DFT results

Compound, Space group, Case, Functional, Remark, Result
a shorted capacitor of polar (Pca21) Hf0.5Zr0.5O2 (001) between N-ended TiN(111) electrodes, -, "8 cation planes thick, ordered alloy, rock-salt TiN strained to fit the film, abrupt single-domain model, polarization counted from cubic fluorite, with 1/2 O removed for each outermost cation at its top interface, polarized toward the top interface, planes counted from the interface that the polarization points away from", r²SCAN+rVV10, not checked against measurements; an electrode reconstructed, density of states at the Fermi level in cation plane 7 0.0027 per eV per cation; density of states at the Fermi level in cation plane 8 0.037 per eV per cation
indium phosphide (InP), -, "(Mg_{In} + O_{P}) complex, charge 0, C3v symmetry, local vibrational mode: the 2nd highest of 4, 2-fold degenerate, in a phonon gap", r²SCAN, "its lab check passed, but had no case like this", isotope shift of the harmonic wavenumber (¹⁸O in place of ¹⁶O at the defect's O) -8.1 cm-1; isotope shift of the harmonic wavenumber (²⁶Mg in place of ²⁴Mg at the defect's Mg) -0.2 cm-1
HZO (HfZrO₄), Pc, "(Ga_{Hf} + Ta_{Hf}) complex, polar orthorhombic phase, Hf and Zr in alternate (001) planes, charge -1, spin 1/2, about C1 symmetry, nucleus: O with 1 Ta at 2.04 Å, 1 Zr at 2.13 Å and 1 Hf at 2.15 Å, 2.04 Å from the atom with the most spin", r²SCAN on HSE06 geometries, in a test radical the isotropic part was over 25% off the all-electron value, isotropic ¹⁷O hyperfine coupling a -0.04 MHz; axial ¹⁷O hyperfine coupling b (A∥ = a + 2b) -3.10 MHz
"a-InGaZnO₄, initially bare, after adding HF at 6.0 nm⁻²", -, "recoil ejection of F from the surface, kick along the outward normal to the F atom, which has 1 F-Zn and 1 F-In bonds to the surface and lies 0.38 Å below the highest atom, 1.16 nm² cell at 0 K, one trajectory after a recoil of 6.129 eV", r²SCAN molecular dynamics, the fragment may still share charge with the slab where its flight was stopped; a learned potential made the glass, force pulling the F back (at 65.42 fs) 0.29 eV/Å